Compound  Symmetry  Case  Functional  Remark  Result
PH2 adsorbed on the Co/Si-terminated CoSi(100) surface  -  -  optB88-vdW//rev-vdW-DF2  the same calculation in rev-vdW-DF2 missed its lab check  formation energy (against PH3(g) and H2(g)) -1.20 eV
gas-phase oxidative-addition pathway from RhCl(CO)2 + H2 to RhH2Cl(CO)2  -  -  transition-state theory with Eckart tunneling on PW6B95-D3(BJ)//ωB97X-D3(BJ)  the same calculation in ωB97M-V missed its lab check on rates; overstated, as the saddle lies below the reactants; may be far slower at low pressure  log10 of the rate constant in cm³ molecule⁻¹ s⁻¹ (100 °C, high-pressure limit) -10.2; log10 of the rate constant in cm³ molecule⁻¹ s⁻¹ (200 °C, high-pressure limit) -10.6; log10 of the rate constant in cm³ molecule⁻¹ s⁻¹ (300 °C, high-pressure limit) -10.9; log10 of the rate constant in cm³ molecule⁻¹ s⁻¹ (400 °C, high-pressure limit) -11.1
sodium–indium neutral-atom pair in isolation  -  lowest electronic state found  scalar-relativistic r²SCAN  -  highest occupied orbital energy (1.1 Å apart) -4.27 eV; highest occupied orbital energy (1.2 Å apart) -4.01 eV; highest occupied orbital energy (1.3 Å apart) -3.84 eV; highest occupied orbital energy (1.4 Å apart) -3.71 eV; highest occupied orbital energy (1.5 Å apart) -3.60 eV; highest occupied orbital energy (1.6 Å apart) -3.50 eV
α-cristobalite SiO2(101) with 4.9 single Si-OH groups per nm²  -  etch step (*O)3Si(CH3) + F(g) → (*O)3Si(CH2•) + HF(g) (F• taking H), 1.63 nm² cell  r²SCAN+rVV10  this method missed its lab check on barriers; no saddle was found; semilocal DFT tends to lower or remove radicals' barriers  activation barrier (from the start of the path) 0.00 eV; overall barrier (largest rise from any state to a later one, desorption included) 0.62 eV
ZnInGaO4  R3m  interstitial B  r2SCAN meta-GGA  -  distance from the B atom to its nearest neighbour, O (charge +3) 1.38 Å
β-Si3N4(10-10) (4.5 NH2/nm², 4.5 NH/nm²)  -  surface N atom (bonded to 3 H and Si; donating an H bond to Cl, donating 2 H bonds to N; level with the adsorbate-free surface's top heavy atom) beside reacted HCl (split into Cl (with no bond to the surface) and H (on N)), coverage 0.76 per nm²  PBEsol ΔSCF on r²SCAN+rVV10 geometries  its lab check passed, but had no case like this; other products may be lower  core-level N 1s binding energy (from the vacuum level of the adsorbate-free surface, calibrated to one measured line) 404.09 eV; core-level N 1s binding-energy shift (relative to the substrate's own line) 2.62 eV
the reaction CHC* → CH* + C* on Rh(111) precovered with 4.0 I per nm²  -  1.01 nm² cell  RPBE//rev-vdW-DF2  the saddle has no imaginary mode on a rigid slab; the barrier may be too low, as DFT didn't follow the whole path  activation barrier from the adsorbed reactant 0.80 eV; reverse activation barrier from the separately adsorbed products 1.14 eV; energy of the transition state less that on the clean surface, both relative to the gas 0.66 eV
Hf0.5Zr0.5O2 in the tetragonal P42/nmc structure with La replacing 6.25% of the cations, charge-balanced by vacancies on 1.56% of the O sites  -  clamped to the polar phase's (111) plane at -3% biaxial strain, in its own lowest orientation, one quasi-random Hf15Zr15La2O63 cell  r²SCAN+rVV10  the tetragonal cell is distorted, and is tetragonal only on average  volume per cation site 34.86 Å³; mean in-plane stress (positive if tensile) 0.7 GPa